1. Cmcm Zr3AlN(001) on Pa-3 PtP2(110): r2SCAN+rVV10 (remark: this method failed a lab check: work of separation) interfacial work of separation 3.48 J/m^2
2. Cmc21 Ge2ON2(110) on Pna21 ZnGeN2(010): r2SCAN+rVV10 interfacial work of separation 3.24 J/m^2, shortest interfacial contact distance 1.82 Å, dipole potential step across the interface -0.290 eV
3. Pnma LaYO3(001) on F-43m ErNiSb(110): r2SCAN+rVV10 with HSE06 band edges (remark: 4f levels left out) hole barrier from LaYO3 into ErNiSb -2.86 eV, electron barrier from ErNiSb into LaYO3 3.09 eV
4. hexagonal Ti(10-10)/orthorhombic GeSe(100): r2SCAN+rVV10 (remark: this method failed a lab check: work of separation) interfacial work of separation 2.83 J/m^2
5. Im-3m Ta(110) on F-43m ZnSe(110): r2SCAN+rVV10 shortest interfacial contact distance 2.62 Å, dipole potential step across the interface 0.793 eV
6. cubic Ag-Al compound Ag3Al [Pm-3m, #221]: r²SCAN formation energy -0.02 eV/atom
7. fcc Al(111)/hexagonal LaCu2(0001): r2SCAN+rVV10 interfacial work of separation 2.63 J/m^2, shortest interfacial contact distance 2.38 Å, interfacial contact potential -0.222 eV
8. hexagonal InGaO3(10-12)/orthorhombic Ag3PS4(100), coincidence cell 2: r2SCAN+rVV10 interfacial work of separation 0.455 J/m^2, shortest interfacial contact distance 1.64 Å, dipole potential step across the interface 0.750 eV